[DFT-HSE06] Hf4BP3 (Pm-3m), under 1.5 GPa: theoretical band gap = 0.00 eV
[DFT (LDA)] Ca2Au2AsSb (P3m1), +3% biaxial strain in the (0001) plane, other dimensions held: theoretical band gap = 0.00 eV
[GLLB-SC] AlMg2NaSeS3 (Cm), ε_biax = +2% in the (010) plane: theoretical band gap = 5.72 eV
[DFT-HSE06] ordered Cs1.5Rb0.5KBi (P3m1): theoretical band gap = 0.42 eV
[HSE06+D3] PbCa2Cl6 (P-31m), +1.5% biaxial strain in (0001), no Poisson relaxation: theoretical band gap = 5.08 eV
[DFT-HSE06] ordered SnCd0.5Hg0.5Se2 (P2/m): theoretical band gap = 0.00 eV
[DFT-r2SCAN] Ir3YSi2 (P6/mmm): theoretical band gap = 0.00 eV
[DFT-HSE06] Pb3Mg3S2Se4 (P-3m1): theoretical band gap = 0.95 eV